First-principles data

According to r2SCAN meta-GGA, La migration by the interstitial mechanism in diamond cubic Si (space group Fd-3m) (path: the lowest for long-range travel, charge +3) (remark: a change of spin could lower the barrier; this method missed its lab check) has an activation volume for migration (positive when the barrier increases with pressure) of 0.2 Å³, a strain derivative of the migration barrier for biaxial strain in the (001) plane (tensile positive), minimum over orientations of -49 meV/%, a strain derivative of the migration barrier for biaxial strain in the (001) plane (tensile positive), maximum over orientations of 23 meV/%, a minimum strain derivative of the migration barrier over orientations, uniaxial stress along [110] (tensile strain positive) of -95 meV/% and a (∂E_m/∂ε)_max over orientations, uniaxial stress along [110], tension positive of 51 meV/%.

At the HSE06 on r2SCAN+rVV10 geometries level, the polar o-phase of ZrO2 (space group Pca2_1) doped with Mo at 12.5% of cation sites and charge-balanced by vacancies on 6.25% of cation sites (stress-free, one quasi-random Zr26Mo4O64 cell, uniform polarization reversal with the polar and spacer layers swapping roles) (remark: not checked against measurements; the band's highest image may be no saddle; may be too low, as this method's own top may lie elsewhere) shows a polarization reversal barrier of 13.3 meV per formula unit.